{"formula": "NiSi", "sg": "Pnma, No. 62", "case": "pair of substitutional Al on the Si site and off-centre substitutional N on the Ni site, MnP type structure, 96-site supercell, 4.05 Å apart, on lattice sites 3.48 Å apart, sharing 1 host neighbour, N beside 3 Si and 1 Ni", "xc": "RPBE on rescaled r2SCAN geometries", "remark": "not checked against measurements; may include binding to the vacancy beside N; the interaction reaches far, so further shells and periodic images may matter", "pair binding energy (positive when binding is favorable) [eV]": 0.092}
{"formula": "Mo", "sg": "Im-3m, No. 229", "case": "Mg_Mo-O_i pair, 108-site supercell, 1.84 Å apart, sharing 4 host neighbours, O beside 5 Mo", "xc": "PBEsol on rescaled r2SCAN geometries", "remark": "not checked against measurements; the interaction reaches far, so further shells and periodic images may matter", "pair binding energy (positive when binding is favorable) [eV]": 1.186}
{"formula": "Ru", "sg": "P63/mmc", "case": "N-S pair (interstitial N and S on Ru's site), 96-site supercell", "xc": "RPBE on rescaled r2SCAN geometries", "remark": "not checked against measurements; the interaction reaches far, so further shells and periodic images may matter", "binding energy (most stable structure identified, positive for attraction and negative for repulsion) [eV]": 0.934}
{"formula": "Cu", "sg": "Fm-3m, No. 225", "case": "Mn_Cu-O_i pair, 108-site supercell, 3.05 Å apart, sharing 3 host neighbours, O beside 6 Cu", "xc": "RPBE on rescaled r2SCAN geometries", "remark": "not checked against measurements", "pair binding energy (positive when binding is favorable) [eV]": -0.010}